Calculations on La$_{3}$Mg$_{2}$Au$_{3}$Sn (No. 38) with DFT-r2SCAN yield a ρλ along the worst axis of 51.5 ×10⁻¹⁶ Ω m².
Calculations on FeAmI$_{6}$ (No. 12) with r2SCAN+U+rVV10 yield a ρλ along the worst axis of 173 ×10⁻¹⁶ Ω m² and a transport spin polarization of 100 %.
Calculations on Ir$_{2}$VGa (No. 139) with DFT-r2SCAN yield a ρλ along the worst axis of 24.5 ×10⁻¹⁶ Ω m² and a transport spin polarization of -18 %.
With DFT-r2SCAN, we obtain for Y$_{5}$CuAu$_{4}$ (No. 123) a ρλ along the worst axis of 18.5 ×10⁻¹⁶ Ω m².